Task: estimate the MACE-MPA-0 (machine-learned potential) result for CoNiCuAl3 (P4mm).
Answer: bulk modulus K 162 GPa

Task: estimate the DFT (r2SCAN) result for Cd substituting for In in Ag2InSe2S (Cc) (1 in 6).
Answer: density of states N(E) averaged over approximately E_F ± 0.4 eV 0.558 states/eV per atom

Task: estimate the HSE06+D3(BJ) result for LaIBr (P2_1/m).
Answer: calculated electronic band gap 0.0 eV

Task: estimate the DFT-PBEsol result for Cd incorporated on the Tl sublattice (Cd_Tl) in KTlI2 (R-3m) (site fraction 1/7).
Answer: substitution energy E_sub 1.4 eV

Q: What does DFT-PBEsol give for the (311) surface of Pd3In (Pm-3m) (3.6 Å film)?
A: The E_surf is 1.7 J m-2.

Task: estimate the OFR2 result for Se substituting for O in Y3InO (P63/mmc) (1 in 6).
Answer: density of states N(E) averaged over approximately E_F ± 0.4 eV 0.840 states/eV per atom

Task: estimate the r2SCAN+SOC result for Mg3ZrPt2(110) surface (Pmc2_1) (slab thickness = 11.2 Å) (remark: doubtful: it includes the strain energy of another functional's geometry).
Answer: E_surf 1.5 J m-2

Task: estimate the hybrid DFT (HSE06) result for neutral H in an interstitial position (H_i) in TaWIr6 (P-6m2) (24-site supercell).
Answer: density of states N(E) averaged over approximately E_F ± 0.4 eV 0.352 states/eV per atom

Task: estimate the DFT-PBEsol result for CrSbSe (P2_13).
Answer: direction-averaged hole mass m_h (harmonic mean) 0.422 mₑ, polycrystalline shear modulus in the Voigt-Reuss-Hill approximation 47.96 GPa, aggregate Young's modulus Y (VRH) 121.3 GPa, C11 166.0 GPa, C12 45.82 GPa and C44 41.23 GPa

Q: What does hybrid DFT (HSE06) give for Ti2Fe (I4/mmm)?
A: The calculated electronic band gap is 0.0 eV.

Task: estimate the BLYP result for Ir5Pd(10-10) surface (P-3m1) (slab thickness = 7.0 Å) (remark: doubtful: it includes the strain energy of another functional's geometry).
Answer: E_surf 2.1 J m-2

Q: What does DFT-PBEsol give for a neutral Cu vacancy (V_Cu) in Ni9CuSi2 (P4/mmm) (48-site supercell)?
A: The density of states N(E) averaged over approximately E_F ± 0.4 eV is 1.064 states/eV per atom, the spin polarization near the Fermi level is -24.76 %, the M_tot per cell is 9.291 μB and the largest local spin magnetic moment μ_spin is 0.510 μB.

Q: What does DFT-PBEsol give for Cd3Zn2S2Te3 (Imm2)?
A: The frequency of the lowest Γ-point optical mode (negative values denote imaginary frequencies) is 28.12 1/cm.

Q: What does vdW-DF2 give for InGa2AlO6(100) surface (C2/c) (slab thickness = 9.3 Å)?
A: The conduction band minimum below the vacuum level is 5.1 eV.

Q: What does DFT (LDA) give for the (11-20) surface of Au3Sb2 (R-3m) (4.0 Å film)?
A: The density of states N(E) averaged over approximately E_F ± 0.2 eV is 0.490 states/eV per atom.

Task: estimate the DFT-PBEsol result for a (10-11) surface slab of Co2PtNi2 (slab thickness of about 9 Å, indexed in the ordered cell, Co atoms nearest the surface replaced with Pd).
Answer: average nearest-neighbor distance ⟨d_NN⟩ 2.428 Å, distance between the outermost atomic planes 8.316 Å and separation between a replacement atom and the closest atom in the rest of the thin film 2.525 Å